Computed values

MS-PBEl gives rhenium incorporated on the manganese sublattice in WMn$_{4}$Al (F$\bar{4}$3m) (1 out of 16) (remark: doubtful: it includes the strain energy of another functional's geometry) a substitutional energy of 0.09 eV. DFT (r2SCAN) predicts that cadmium incorporated on the potassium sublattice in potassium iodate (R3c) (1 out of 6) has a substitutional energy of 3.70 eV. PET-OMat-S (machine-learned potential) gives Li substituting for Ga in CaRh3GaGe (P-6m2) (1 in 6) a substitutional energy of 1.41 eV. DFT (r2SCAN) gives manganese incorporated on the vanadium sublattice in cubic FeV$_{2}$O$_{4}$ (1 out of 8) a substitutional energy of 0.97 eV. DFT (LDA) gives B substituting for In in zinc-blende InAs (F-43m) (1 in 16) (remark: doubtful: it includes the strain energy of another functional's geometry) a substitutional energy of 1.64 eV. rVV10 gives Sb substituting for Sn in SnPt2S4Se2 (P3m1) (1 in 4) a substitutional energy of 0.78 eV. DFT (r2SCAN) gives tungsten incorporated on the molybdenum sublattice in Chevrel-phase SrMo$_{6}$Se$_{8}$ (1 out of 12) a substitutional energy of 0.52 eV. optPBE-vdW predicts that titanium incorporated on the niobium sublattice in TaNbRu$_{4}$Rh$_{2}$ (P4/mmm) (1 out of 4) (remark: doubtful: it includes the strain energy of another functional's geometry) has a substitutional energy of -0.22 eV. AM05 gives selenium incorporated on the arsenic sublattice (site 2 of 3) in In$_{6}$As$_{5}$Sb (P$\bar{1}$) (1 out of 10) (remark: doubtful: it includes the strain energy of another functional's geometry) a substitutional energy of -0.91 eV. DFT (r2SCAN) gives iron incorporated on the tantalum sublattice in A15 Ta$_{3}$Au (1 out of 24) a substitutional energy of 0.50 eV. DFT-PBEsol predicts that bismuth incorporated on the antimony sublattice in AuSb (R$\bar{3}$m) (1 out of 14) has a substitutional energy of 0.09 eV. hybrid DFT (HSE06) predicts that Cd substituting for Pd in Sc4PdNi2Cu (R-3m) (1 in 4) (remark: doubtful: it includes the strain energy of another functional's geometry) has a substitutional energy of 1.99 eV. DFT (r2SCAN) gives cadmium incorporated on the silver sublattice (next to 12 Ag) in Ag$_{3}$Cu$_{2}$ (P4/mmm) (1 out of 24) a substitutional energy of -0.24 eV. optB88-vdW gives nitrogen incorporated on the carbon sublattice (site 1 of 3) in Nb$_{2}$V$_{2}$C$_{3}$ (R3m) (1 out of 12) (remark: doubtful: it includes the strain energy of another functional's geometry) a substitutional energy of -1.67 eV. PET-OMat-S (machine-learned potential) gives chlorine incorporated on the tellurium sublattice in Sc$_{2}$AsTe (R$\bar{3}$m) (1 out of 7) a substitutional energy of -0.34 eV. PET-MAD-S 1.6 (machine-learned potential) predicts that calcium incorporated on the magnesium sublattice (4-fold site) in Mg$_{5}$ZnGa$_{2}$ (P6$_{3}$/mmc) (1 out of 30) has a substitutional energy of -0.34 eV.